Calculated properties

H-terminated Si(001)-(2×1) stepped surface whose SB step edges are not rebonded, reaction SiH3(g) + H* → SiH4(g) (abstraction by a radical) at a surface Si atom at a step's edge, 4.73 nm² cell / transition-state theory on rev-vdW-DF2//r²SCAN+rVV10 (remark: r2SCAN+rVV10 missed its lab check on barriers; a barrierless path may exist) / log10 of the reaction rate per free site in s⁻¹ from the gas at 1 Torr and 600 °C: 4.7 / log10 of the reaction rate per free site in s⁻¹ from the gas at 1 Torr and 800 °C: 4.6 / log10 of the reaction rate per free site in s⁻¹ from the gas at 1 Torr and 1000 °C: 4.6